Task: estimate the GGA-PBEsol result for the point defect I_S in rock salt SrS (1 in every 16 substituted).
Answer: unit-cell parameter a 6.007 Å, mean dopant–neighbour distance over the 6 closest atoms 3.182 Å and relative change in mean atomic volume 1.488 %

Q: What does LDA give for a neutral Hg-on-Mn antisite in HgMnO3 (space group Pm-3m) (40-atom cell, from the pure elements) (remark: doubtful: it includes the strain energy of another functional's geometry)?
A: The formation energy is 6.93 eV.

Task: estimate the LDA result for TiCu₆Al (space group Pmm2, no. 25).
Answer: cell volume per atom 11.9 Å³ per atom

Task: estimate the revPBE result for the MnP-type PtGe (010) surface (space group Pnma, no. 62) (9.2 Å thick film).
Answer: near-Fermi-level density of states (DOS, window half-width ≈ 0.2 eV) 0.453 states/eV per atom

Task: estimate the GGA-PBEsol result for Mg2CdPbF8 (space group I4/mmm).
Answer: calculated band gap E_g 3.75 eV

Task: estimate the GGA-PBEsol result for a (101̄0) surface slab of ZnSe (film thickness ~10 Å).
Answer: CBM depth below vacuum 3.95 eV

Task: estimate the GGA-PBE result for ordered Hf₂.₅Zr₀.₅N₂ (space group Pm, no. 6).
Answer: cell volume per atom 14.1 Å³ per atom

Task: estimate the GGA-PBE result for the point defect V_Si[0] in ordered Ge₁.₅Si₁.₅N₄ (space group P6̄, no. 174) (supercell of 28 atoms).
Answer: average outward displacement of the defect's nearest neighbors 0.123 Å and max. displacement of host atoms 0.253 Å